At the DFT (r2SCAN) level, an O atom (bonded to 3 In and 1 Ga at 1.82 to 2.24 Å) in melt-quenched amorphous InGaZnO4 (quench rate 270 K/ps) (defect-free, quenched sample 7) (remark: such values missed their lab check; a learned potential made the glass) shows a quadrupole coupling C_Q of ¹⁷O of -2.65 MHz and a field-gradient asymmetry η of 0.36.